First-principles data

crystal	system	theory	remark	Bader charge on N for defect charge state q = +5 [e]
c-indium sesquioxide	nitrogen substitutional on oxygen (N<sub>O</sub>)	r²SCAN	this charge state isn't settled	0.48